Computed values

Q: What does hybrid DFT (HSE06) give for Ge3Te2Se (P3m1)?
A: The theoretical bandgap energy is 0.54 eV.

Task: estimate the hybrid DFT (HSE06) result for hexagonal perovskite BaNiO3.
Answer: theoretical bandgap energy 3.25 eV